When W substituting for Cu at the Σ5 (310)[001] symmetric tilt grain boundary in fcc Cu (one W atom per 0.20 nm² of boundary, pulled along its normal at 0 K with the lateral lattice held, 40-site bicrystal 3.6 Å across at its narrowest with boundaries 12 Å apart) is calculated with r²SCAN (remark: not checked against measurements; usually a few % past an instability), the highest normal stress reached in ideal tensile deformation is 21.9 GPa.
We ran RPBE on ZnS (space group F-43m) (in tension along [111], other stresses relaxed) (remark: the same calculation in r2SCAN missed its lab check) and found that its tensile σ_ideal (first true-stress peak) is 8.62 GPa.
When Si₂N₂O (space group Cmc2₁) (sinoite-type structure with c < b < a, uniaxial tensile loading along [010], all other stress components relaxed to zero) is calculated with PBEsol (remark: the same calculation in r2SCAN missed its lab check), the tensile σ_ideal (first true-stress peak) is 49.5 GPa.
We ran PBEsol on MoSi₂ (space group P6₂22) (C40-type structure, tensile axis [21̄1̄0], uniaxial stress state) (remark: the same calculation in r2SCAN missed its lab check; treated as a metal, though r2SCAN gives it a small gap) and found that its tensile σ_ideal (first true-stress peak) is 31.3 GPa.
When an ordered alloy with Ag on 1 of 16 Mo sites in Mo (space group Im-3m) (neutral Mo15Ag cell of symmetry Pm-3m, in tension along [100], other stresses relaxed) is calculated with r²SCAN (remark: not checked against measurements; earlier instabilities weren't tested), the tensile σ_ideal (first true-stress peak) is 23.1 GPa, the engineering tensile strain at peak stress is 12.5 % and the relative change in ideal tensile strength (ITS) compared with the undoped material is -26.9 %.